According to r²SCAN, a Ga dangling bond (backed by three N) with added NH2 near the interface of SiO2 on the polar faces of GaN (0.7 Å into the GaN from interface 1, the Ga face, (0001), of GaN against SiO2) (remark: one site in one model; a lower structure may be missing; the passivant also bonds to other atoms; its depth differs with its charge; the same calculation in HSE06 missed its lab check) has a transition level above valence band of GaN (+2/0) of 0.07 eV.